| compound | case | method | remark | result |
|---|---|---|---|---|
| single Sb_Si substitution 0.6 Å below the Si-terminated (10-11) surface of hexagonal MoSi$_2$ | - | RPBE on rescaled rev-vdW-DF2 geometries | the same calculation in rev-vdW-DF2 missed its lab check on pure metals | substitution energy of Sb for Si (Sb referenced to gas-phase SbH$_3$ minus 3/2 H$_2$, Si to solid Si) -1.35 eV; segregation energy E$_{seg}$ with respect to the same type of site at a depth of 4.5 Å (negative if this site is favoured) -2.53 eV |
| clean β-Ga$_2$O$_3$(010) | ordered monolayer of C6H6O (R-OH → RO* + H*, R = phenyl, H* on a surface anion) | r2SCAN+rVV10 on rev-vdW-DF2 geometries | not checked against measurements; the uncoated surface has a lower, rebuilt form; a small difference, which magnifies errors | ΔE$_{rxn}$ per additional molecule for a coverage change from 2.91 to 4.37 nm⁻² (exothermic if negative) -1.9 eV |
| hydrogenated amorphous silicon, with 10% H (modelled as H12Si108) | reaction Si-H + HCl → Si-Cl + H2 of one molecule with one Si-H bond, at one 1.5 Å bond picked for a low product, with the attacked Si bonded to 1 H and 3 Si, and the leaving H to 1 Si | PBE0-D3(BJ) on r2SCAN+rVV10 geometries | not checked against measurements; a learned potential made the glass; some cells of the glass have a lower form | E(pre-reaction complex) − E(empty glass) − E(free molecule) 0.07 eV |
| extra hydrogen atom in an interstitial position near the boundary between Al$_2$O$_3$ (amorphous) and In$_2$O$_3$(001) (bixbyite) | site 2.1 Å deep in the bixbyite In$_2$O$_3$ from interface 1, bound to 1 O (charge +1) or to 1 In (charge -1) | TASK | one site in one model; one charge is only metastable; not converged with the cell's size; its depth differs with its charge; the same calculation in HSE06 missed its lab check | E$_V$-referenced ε(+1/-1) of bixbyite In$_2$O$_3$ 3.16 eV |
| polar orthorhombic (Pca21) Hf$_{0.5}$Zr$_{0.5}$O$_2$ with Y on 6.25% of the cation sites and Ta on 6.25% of the cation sites | (001) film, 0% biaxial strain, Hf$_{14}$Zr$_{14}$Y$_2$Ta$_2$O$_{64}$ SQS cell, homogeneous polarization switching with polar and spacer layers interchanged | r2SCAN+rVV10 | - | mean anion displacement relative to the cations 0.568 Å; effective charge per anion over the polarisation reversal path -1.96 e |
| non-crystalline Hf$_2$Si$_2$O$_5$N$_2$ | reaction Hf-O + NH3 → Hf-NH2 + H-O of one molecule with one Hf-O bond, one 2.24 Å bond, chosen for its low-lying saddle point, between the attacked Hf (bonded to 6 O) and the leaving O (bonded to 1 Si and 2 Hf, at 98° and 142° to the bond) | r2SCAN+rVV10 | not checked against measurements; a learned potential made the glass; other bonds change too; the search is unsure in glasses with a metal; includes a lasting rearrangement of the glass | E(pre-reaction complex) − E(empty glass) − E(free molecule) -0.66 eV |
| amorphous In-Ga-Zn oxide (In:Ga:Zn = 1:3:2) | O atom (bonded to 3 Ga; 3.17 Å from the defect) at an O vacancy holding one H (charge -1; as H on metal; the missing O was bonded to 2 Ga and 1 Zn; nearest metals Ga at 1.5 Å, Ga at 1.7 Å, Zn at 2.3 Å, Ga at 3.2 Å and Ga at 3.3 Å) | HSE06 on r2SCAN geometries | such values missed their lab check; a learned potential made the glass; metals trap two of the electrons, and in HSE06 such forms are almost never as stable as charge +1 | ¹⁷O quadrupole coupling C_Q (eQV_zz/h) 4.87 MHz |
| In-Ga-Zn oxide (amorphous, 2:3:1 metal atomic ratio) | Ga atom (neighbours O at 1.81, 1.84, 1.87 and 1.89 Å; nearest metal Ga at 2.92 Å; 2.33 Å from the defect) at an O vacancy (charge +2; the missing O was bonded to 1 In, 2 Ga and 1 Zn; nearest metals Zn at 2.2 Å, Ga at 2.3 Å, Ga at 2.3 Å, In at 2.5 Å and Ga at 3.3 Å) | HSE06 ΔSCF on r2SCAN geometries | not checked against measurements; a learned potential made the glass; includes a lasting rearrangement of the glass; without the cell's charged background, about 0.2 eV higher per unit of positive charge | Ga 2p XPS binding energy shift vs. the mean over Ga atoms in the defect-free film 0.88 eV |
| Si$_2$N$_2$O/Si(001) interface | N atom (bonded to 4 Si at 1.79 to 1.93 Å; 4.4 Å from the defect's centre; 0.6 Å into the amorphous Si2N2O from the interface) at an N vacancy (charge +1; 3.2 Å into the amorphous Si2N2O from the interface) in a stack | HSE06 hybrid DFT | one small model of the interface | IAO partial charge on N in the ground state -1.05 e |
| interstitial oxygen near the interfaces of SiO$_2$ with the two polar faces of GaN | 0.2 Å into the GaN from interface 1, the Ga face, (0001), of GaN against SiO2, bonded to 4 Ga at charge +2, bonded to 3 Ga at charge -2 | HSE06 hybrid DFT | one site in one model; its depth differs with its charge; this method missed its lab check | Fermi-contact term A$_{iso}$ for N-14, atom of highest spin density, q = -1 37.4 MHz |
| rearranged form of fluorinated wurtzite ZnO(10-10), with F, after replacing 3.0 O per nm² by 2 F each | reaction O(surface) + 2 HF(g) → 2 F(surface) + H2O(g), 1.34 nm² cell | RPBE//r2SCAN+rVV10 | not checked against measurements; a rebuilt layer, which a real surface needn't reach | mean reaction energy between zero coverage and this coverage -0.27 eV; average reaction energy from 2.2 per nm² to this coverage -0.81 eV |
| hydroxylated α-cristobalite SiO$_2$(101) (single silanols, 4.9 OH/nm²) | In atom (bonded to 3 Br, and to O of the surface) of intact adsorbed InBr3, at a coverage of 0.61/nm² | r2SCAN ΔSCF on r2SCAN+rVV10 geometries | its lab check passed, but had no case like this; its calibration, in a metal, may not carry over | BE(In 3d5/2) relative to E$_{vac}$ of the surface prior to adsorption (single-line experimental calibration) 451.66 eV |
| In-Ga-Zn oxide (amorphous, 2:1:1 metal atomic ratio) | Ga atom (with a share of the trapped electrons; neighbours O at 1.85, 1.85 and 2.00 Å; nearest metal Ga at 2.43 Å; 1.7 Å from the defect) at an O vacancy (charge 0; the missing O was bonded to 1 In and 2 Ga; nearest metals Ga at 1.1 Å, Ga at 1.7 Å, In at 2.6 Å, In at 3.0 Å and Zn at 3.3 Å) | r2SCAN meta-GGA | not checked against measurements; a learned potential made the glass; with the core hole its sign may differ | Ga 1s binding energy shift without final-state effects, relative to the Ga average in the defect-free film -0.07 eV; change in the atom's initial-state Ga 1s binding energy on introducing the defect 0.13 eV |
| 4H-SiC(0001), with one H on each top Si atom | recoil ejection of C from the surface, kick along the outward normal to the C atom, which has 4 C-Si bonds to the surface and lies 2.10 Å below the highest atom, 0.98 nm² cell at 0 K | r2SCAN molecular dynamics | not checked against measurements | outward kinetic energy of the emitted carbon atom far from the surface, estimated for a recoil of 19.71 eV 0.53 eV; outward kinetic energy of the emitted carbon atom far from the surface, estimated for a recoil of 20.62 eV 1.60 eV; outward kinetic energy of the emitted carbon atom far from the surface, estimated for a recoil of 23.52 eV 4.93 eV |
| amorphous In-Ga-Zn oxide (In:Ga:Zn = 1:4:1) | Ga atom (bonded to 4 O; 3.95 Å from the defect) at an O vacancy holding one H (charge +1; as H on metal; the missing O was bonded to 2 Ga and 1 Zn; nearest metals Ga at 1.7 Å, Ga at 2.2 Å, Zn at 2.7 Å, Ga at 2.9 Å and Ga at 3.5 Å) | HSE06 on r2SCAN geometries | such values missed their lab check; a learned potential made the glass | ⁷¹Ga quadrupolar coupling constant C_Q 13.5 MHz |
| amorphous In-Ga-O with In:Ga = 2:1 | O atom (bonded to 2 In and 2 Ga at 1.88 to 2.27 Å), pristine, quenched model 5 | HSE06 on r2SCAN geometries | such values missed their lab check; a learned potential made the glass | ¹⁷O quadrupole coupling C_Q (eQV_zz/h) 1.72 MHz |